Simulation summary

At the rev-vdW-DF2//r2SCAN+rVV10 level, amorphous HfO₂ with 5.0 HF nm⁻² adsorbed on the clean surface (simulation cell with a 1.20 nm² cross-section parallel to the surface) (remark: a rebuilt layer, which a real surface needn't reach; one patch of a glass that a learned potential made) shows a ΔE_vac vs. the unmodified surface (referenced to the potential deep in the slab) of -0.08 eV.
At the RPBE//r2SCAN+rVV10 level, AlN(10-10), with one OH on each top Al and one H on each top N, after replacing 6.5 OH per nm² by Cl (simulation cell with a 0.93 nm² cross-section parallel to the surface) (remark: the starting surface has a lower form) shows a ΔE_vac vs. the unmodified surface (referenced to the potential deep in the slab) of 1.52 eV.
At the r2SCAN+rVV10 level, OH-terminated β-Ga₂O₃(010) (5.8 terminal and 5.8 bridging groups per nm²) with 0.7 HF adsorbed per nm² (simulation cell with a 1.37 nm² cross-section parallel to the surface) shows a ΔE_vac vs. the unmodified surface (referenced to the potential deep in the slab) of 0.23 eV.
At the rev-vdW-DF2//r2SCAN+rVV10 level, HF-treated ZnO(10-10) (wurtzite, bare before treatment, 8.9 molecules adsorbed per nm²) (simulation cell with a 1.34 nm² cross-section parallel to the surface) (remark: a rebuilt layer, which a real surface needn't reach) shows a ΔE_vac vs. the unmodified surface (referenced to the potential deep in the slab) of 0.57 eV.
At the rev-vdW-DF2//r2SCAN+rVV10 level, initially clean Ge(100)-p(2×2) with buckled dimers after adsorption of 1.6 Br atoms per nm² (simulation cell with a 1.28 nm² cross-section parallel to the surface) (remark: r2SCAN+rVV10 missed its lab check on level shifts) shows a ΔE_vac vs. the unmodified surface (referenced to the potential deep in the slab) of 0.47 eV.
At the HSE06//r2SCAN+rVV10 level, monolayer MoS2, after replacing 11.5 S per nm² by Cl (1.40 nm² cell) shows a ΔE_vac vs. the unmodified surface (referenced to the potential deep in the slab) of -1.25 eV.
According to rev-vdW-DF2//r2SCAN+rVV10, the previously adsorbate-free (110) face of rutile-structure TiO₂ loaded with 7.8 HF per square nanometer (simulation cell with a 1.15 nm² cross-section parallel to the surface) (remark: a rebuilt layer, which a real surface needn't reach; sensitive to the slab's thickness) has a ΔE_vac vs. the unmodified surface (referenced to the potential deep in the slab) of -0.04 eV.
According to rev-vdW-DF2//r2SCAN+rVV10, the initially bare bixbyite In₂O₃(111) surface at hydrogen coverage of 10.1 atoms nm⁻² (simulation cell with a 1.78 nm² cross-section parallel to the surface) (remark: a rebuilt layer, which a real surface needn't reach; electrons probably enter the slab's conduction band, so it's sensitive to the cell and method) has a ΔE_vac vs. the unmodified surface (referenced to the potential deep in the slab) of -1.31 eV.